Zn2NiWO6 in P2_1/c, monoclinic by r²SCAN+U shifted to the HSE06 gap => 589 nm refractive index for polarization 56° off the c-axis 2.31, refractive index along the b axis at 589 nm 2.43, RI at 589 nm (vibration direction 22° from a) 2.46
Ba4TeS3 in Cmmm, orthorhombic by r²SCAN+rVV10 shifted to the HSE06 gap => refractive index n along [100] at λ = 589 nm 2.32, refractive index along the b axis at 589 nm 2.31, nc(589 nm) 2.33
RbBa2V2F11 in I4/mmm, tetragonal by r²SCAN+U shifted to the HSE06 gap => refractive index perpendicular to the c axis at 589 nm 1.51, nc(589 nm) 1.48
Li15(NH)7(NH2) in Pc, monoclinic by r²SCAN shifted to the HSE06 gap => 589 nm refractive index for polarization 19° off the c-axis 1.81, refractive index along the b axis at 589 nm 1.83, RI at 589 nm (vibration direction 17° from a) 1.84
SbOF3 in P2_12_12_1, orthorhombic by r²SCAN shifted to the HSE06 gap => refractive index n along [100] at λ = 589 nm 1.68, refractive index along the b axis at 589 nm 1.61, nc(589 nm) 1.63
C8H3B2Br4MnO3 in P-1 by r²SCAN+rVV10 shifted to the HSE06 gap => refractive index at 589 nm in a direction 41° from the b axis 1.85, RI at 589 nm (vibration direction 21° from a) 1.93, 589 nm refractive index for polarization 14° off the c-axis 1.95
C12H8CuMo3N4O11 in P-1, triclinic by r²SCAN+rVV10 shifted to the HSE06 gap => refractive index at 589 nm in a direction 16° from the b axis 1.80, n (λ = 589 nm, E nearly ⊥ bc) 2.02, 589 nm refractive index for polarization 8° off the c-axis 2.09
BaAl(BO3)F2 (BABF) in P6_3/m, hexagonal by r²SCAN shifted to the HSE06 gap => refractive index perpendicular to the c axis at 589 nm 1.64, nc(589 nm) 1.61
Na3Li(CO3)2 in C2/m by r²SCAN shifted to the HSE06 gap => 589 nm refractive index for polarization 34° off the c-axis 1.45, refractive index along the b axis at 589 nm 1.61, RI at 589 nm (vibration direction 22° from a) 1.62
C9H14O3 in P-1, triclinic by r²SCAN+rVV10 shifted to the HSE06 gap => refractive index at 589 nm in a direction 4° from the b axis 1.54, nc(589 nm) 1.61, n (λ = 589 nm, E nearly ⊥ bc) 1.83
Ca4Se3Cl2 in C2/m, monoclinic by r²SCAN+rVV10 shifted to the HSE06 gap => 589 nm refractive index for polarization 56° off the c-axis 2.02, RI at 589 nm (vibration direction 23° from a) 2.10, refractive index along the b axis at 589 nm 2.12
C13H12Cl2N2OZn in P-1, triclinic by r²SCAN+rVV10 shifted to the HSE06 gap => refractive index at 589 nm in a direction 41° from the b axis 1.58, RI at 589 nm (vibration direction 15° from a) 1.91, 589 nm refractive index for polarization 40° off the c-axis 2.43